Simulation summary

HISS run on a Si dangling bond (backed by three O) with P in place of the Si near the interface of SiO2 on Si(001), 3.1 Å into the amorphous SiO2 from interface 1 (remark: one site in one model; shallow levels aren't counted) finished: stable charge state throughout the Si band gap = 0.00 e